First-principles data

When the aqueous cleavage of the Si-N bond of Si(OH)3-NH2 (a cluster model of silicon nitride) by HF2⁻ (no further explicit waters, etchant at 1 mol/L, associative path) is calculated with B3LYP-D4/C-PCM (remark: this method missed its lab check; with so few waters the barrier may be far off; ωB97M-V's Si-N barriers are far below those from measured etch rates), the free energy difference at 25 °C between the two points that fix the ωB97M-V barrier (upper minus lower) is 73.2 kJ/mol.
We ran B3LYP-D4/C-PCM on the aqueous cleavage of the Zr-N bond of ZrF3-NHZr(OH)3 (a cluster model of the oxidised surface of a nitride of Zr) by HF2⁻ (3 further explicit waters, etchant at 1 mol/L, a path on which the metal first binds the new group) (remark: this method missed its lab check; the metal has fewer neighbors than in many solids, so may react far more easily than its film; the metal may hold too few waters; ωB97M-V's barriers on metals are below measured ones; forms with a further bridge, which can be much lower, were left out) and found that its free energy difference at 25 °C between the two points that fix the ωB97M-V barrier (upper minus lower) is 62.6 kJ/mol.
We ran B3LYP-D4/C-PCM on the aqueous oxidation of the Si-H bond of Si(OH)-H on an edge of a ten-atom cage cut from silicon and capped with H, as on a (100) face (a cluster model of silicon) by ClO⁻ (1 M etchant, +3 explicit H2O, multi-step oxidation) (remark: this method missed its lab check; only the oxidant's O transfer was searched, and its Cl transfer may be much faster) and found that its free energy difference at 25 °C between the two points that fix the ωB97M-V barrier (upper minus lower) is 53.8 kJ/mol.
We ran B3LYP-D4/C-PCM on the aqueous oxidation of the Si-B bond of SiF3-BH3⁻ (a cluster model of boron-doped silicon) by peracetic acid (1 M etchant, +3 explicit H2O, multi-step oxidation) (remark: this method missed its lab check) and found that its free energy difference at 25 °C between the two points that fix the ωB97M-V barrier (upper minus lower) is 94.4 kJ/mol.
We ran B3LYP-D4/C-PCM on neutral Si–O bond hydrolysis in Si(OH)3–OSi(OSiH3)3 (SiO2 cluster model) in water (3 additional explicit water molecules, pure water, associative mechanism) (remark: this method missed its lab check) and found that its free energy difference at 25 °C between the two points that fix the ωB97M-V barrier (upper minus lower) is 80.8 kJ/mol.
When the H2PO4⁻-induced splitting of the Si–N bond of the water-solvated silicon nitride cluster SiH(OH)2-NHSiH3 (3 additional explicit water molecules, 1 M etchant, associative mechanism) is calculated with B3LYP-D4/C-PCM (remark: this method missed its lab check; ωB97M-V's Si-N barriers are far below those from measured etch rates), the free energy difference at 25 °C between the two points that fix the ωB97M-V barrier (upper minus lower) is 60.8 kJ/mol.
When the aqueous cleavage of the Ge-Ge bond of GeH(OH)2-GeH3 (a cluster model of germanium) by NH2O⁻ (3 further explicit waters, etchant at 1 mol/L, associative path) is calculated with B3LYP-D4/C-PCM (remark: this method missed its lab check; ωB97M-V's barriers for Ge and SiGe are far above those from measured etch rates), the free energy difference at 25 °C between the two points that fix the ωB97M-V barrier (upper minus lower) is 76.0 kJ/mol.
We ran B3LYP-D4/C-PCM on wet-etch cleavage of the Si–P bond of SiF3–PH2 (Si:P cluster model) by OH⁻(aq) (3 additional explicit water molecules, 1 M etchant, associative mechanism) (remark: this method missed its lab check) and found that its free energy difference at 25 °C between the two points that fix the ωB97M-V barrier (upper minus lower) is 69.2 kJ/mol.
We ran B3LYP-D4/C-PCM on the reaction of H3PO4 with Ga(OH)2(H2O)–PH2 (model compound for GaP) that cleaves the Ga–P linkage in aqueous solution (with 2 extra explicit water molecules and 1 M etchant, route where the new group first attaches to the metal) (remark: this method missed its lab check; the metal has fewer neighbors than in many solids, so may react far more easily than its film; the metal may hold too few waters; ωB97M-V's barriers on metals are below measured ones) and found that its free energy difference at 25 °C between the two points that fix the ωB97M-V barrier (upper minus lower) is 57.0 kJ/mol.
We ran B3LYP-D4/C-PCM on Ge-Si bond oxidation by H2O2 + HCl in water (SiGe, cluster model Ge(OH)3-SiH3) (multi-step oxidation pathway, 3 extra explicit waters, 1 mol L⁻¹ pre-associated etchant) (remark: this method missed its lab check; ωB97M-V's barriers for Ge and SiGe are far above those from measured etch rates) and found that its free energy difference at 25 °C between the two points that fix the ωB97M-V barrier (upper minus lower) is 74.6 kJ/mol.
When the aqueous oxidation of the Ge-Si bond of Ge(SiH3)3-SiH3 (a cluster model of SiGe) by ClO⁻ (3 further explicit waters, etchant at 1 mol/L, multistep oxidation) is calculated with B3LYP-D4/C-PCM (remark: this method missed its lab check; only the oxidant's O transfer was searched, and its Cl transfer may be much faster; ωB97M-V's barriers for Ge and SiGe are far above those from measured etch rates), the free energy difference at 25 °C between the two points that fix the ωB97M-V barrier (upper minus lower) is 59.4 kJ/mol.
We ran B3LYP-D4/C-PCM on the aqueous cleavage of the Si-O bond of SiF-O at a corner of the prism Si6O9, on the edge between its two triangles, whose other corners bear H (a cluster model of SiO2) by water (3 further explicit waters, in pure water, associative path) (remark: this method missed its lab check) and found that its free energy difference at 25 °C between the two points that fix the ωB97M-V barrier (upper minus lower) is 54.9 kJ/mol.
We ran B3LYP-D4/C-PCM on the aqueous cleavage of the Si-O bond of Si(OH)3-OAs(OH)2 (a cluster model of arsenic-doped oxide) by HF with H3PO4 (3 additional explicit water molecules, 1 M preassociated etchant, associative pathway) (remark: this method missed its lab check) and found that its free energy difference at 25 °C between the two points that fix the ωB97M-V barrier (upper minus lower) is 40.3 kJ/mol.
When Si-Ge bond oxidation by H2O2 + HF in water (SiGe, cluster model SiH(GeH3)(OH)-GeH3) (multi-step oxidation pathway, 3 extra explicit waters, 1 mol L⁻¹ pre-associated etchant) is calculated with B3LYP-D4/C-PCM (remark: this method missed its lab check; ωB97M-V's barriers for Ge and SiGe are far above those from measured etch rates), the free energy difference at 25 °C between the two points that fix the ωB97M-V barrier (upper minus lower) is 73.8 kJ/mol.
We ran B3LYP-D4/C-PCM on the wet-etch scission of the Si-N bond in the silicon-rich nitride cluster Si(SiH3)2(NH2)-NHSiH3 by OH⁻ (3 additional explicit water molecules, 1 M etchant, associative mechanism) (remark: this method missed its lab check; ωB97M-V's Si-N barriers are far below those from measured etch rates) and found that its free energy difference at 25 °C between the two points that fix the ωB97M-V barrier (upper minus lower) is 75.1 kJ/mol.
When HF-induced Si–O bond scission in Si(CH3)(OH)2–OSiH3 (low-k OSG cluster model) in water (4 additional explicit water molecules, 1 M etchant, associative mechanism) is calculated with B3LYP-D4/C-PCM (remark: this method missed its lab check), the free energy difference at 25 °C between the two points that fix the ωB97M-V barrier (upper minus lower) is 71.6 kJ/mol.
We ran B3LYP-D4/C-PCM on the aqueous cleavage of the Si-O bond of Si(OSiH3)2(O⁻)-OSiH3 (a cluster model of SiO2 in an alkali) by water (helped by H3PO4) (3 additional explicit water molecules, 1 M etchant, associative mechanism) (remark: this method missed its lab check) and found that its free energy difference at 25 °C between the two points that fix the ωB97M-V barrier (upper minus lower) is 57.8 kJ/mol.
We ran B3LYP-D4/C-PCM on the reaction in which the OH⁻ anion, accompanied by the N(CH3)4⁺ cation, splits the Si–C bond of Si(OSiH3)(OH)2–CH3 (a cluster model of a low-permittivity organosilicate) in water (3 additional explicit water molecules, 1 M preassociated etchant, associative pathway) (remark: this method missed its lab check; B3LYP-D4 and ωB97M-V disagree, so the saddle may be misplaced) and found that its free energy difference at 25 °C between the two points that fix the ωB97M-V barrier (upper minus lower) is 162.1 kJ/mol.